First-principles data

We ran vdW-DF on rhombohedral Mg4ZnTe5 (magnesium zinc telluride) (R-3m) and found that its mean density of states in a window of roughly ±0.2 eV centred on EF is 0.199 states/eV per atom.
We ran MACE-MPA-0 (machine-learned potential) on orthorhombic V-Cu compound V2Cu (Fmmm) (+2.4% isotropic strain within the (001) plane) and found that its volume is 13.1 Å³/atom.